First-principles data

gaseous MoCl6, name: molybdenum hexachloride by binary-encounter-Bethe (BEB) theory on Hartree-Fock orbitals with an ωB97M-V threshold (remark: not checked against measurements; Hartree-Fock's electronic state may differ from DFT's) -> total electron-impact ionization cross section Q_ion(100 eV) 21.0 Å², total electron-impact ionization cross section Q_ion(200 eV) 16.5 Å², total electron-impact ionization cross section Q_ion(500 eV) 9.57 Å², total electron-impact ionization cross section Q_ion(1000 eV) 5.77 Å²
gaseous [ZnBr2]2, name: zinc dibromide dimer by binary-encounter-Bethe (BEB) theory on Hartree-Fock orbitals with an ωB97M-V threshold (remark: not checked against measurements) -> total electron-impact ionization cross section Q_ion(100 eV) 18.6 Å², total electron-impact ionization cross section Q_ion(200 eV) 14.7 Å², total electron-impact ionization cross section Q_ion(500 eV) 8.91 Å², total electron-impact ionization cross section Q_ion(1000 eV) 5.56 Å²